Calculated properties

* ZrTeHI [R3m, rhombohedral]: r²SCAN+D3(BJ) formation energy -1.06 eV atom⁻¹
* Ca2CdO3 [P-3m1, trigonal]: r2SCAN meta-GGA calculated VBM–CBM gap 3.01 eV